Computed values

anatase TiO<sub>2</sub> (I4<sub>1</sub>/amd), defect pair of substitutional F on the O site and substitutional Al on the Ti site, charge +1, spin 1/2, about C1 symmetry, nucleus: Al with 5 O at 1.84 to 1.94 Å and 1 F at 1.90 Å, part of the defect, 1.94 Å from the atom with the most spin
functional: HSE06 hybrid DFT
remark: a lower, rearranged state exists; the isotropic part lacks core polarization
isotropic ²⁷Al HFCC: -16.5 MHz
²⁷Al anisotropic hyperfine constant b (A∥ = a + 2b): 1.14 MHz

HfZrO4 (Pc), Cr on Hf's site, net spin 2 μB at charge 0 and 3 μB at charge -1
functional: HSE06 + one-dimensional multiphonon theory
remark: the host also self-traps holes; near or past the s-wave limit, so it only shows fast capture; depends on where the coupling is taken; such values missed their lab check badly, and real capture can be far faster
hole capture cross-section σ<sub>p</sub> at room temperature via direct multiphonon emission, defect charge q = -1 before capture: 1.9e-14 cm²
hole capture cross-section σ<sub>p</sub> at 150 K via direct multiphonon emission, defect charge q = -1 before capture: 2.5e-14 cm²
hole capture cross-section σ<sub>p</sub> at 450 K via direct multiphonon emission, defect charge q = -1 before capture: 1.8e-14 cm²
nonradiative hole capture coefficient at room temperature, direct multiphonon emission, for a centre initially in charge state -1: 1.4e-07 cm³/s
E<sub>a</sub>(σ<sub>p</sub>) near 300 K, q = -1 before capture: -0.01 eV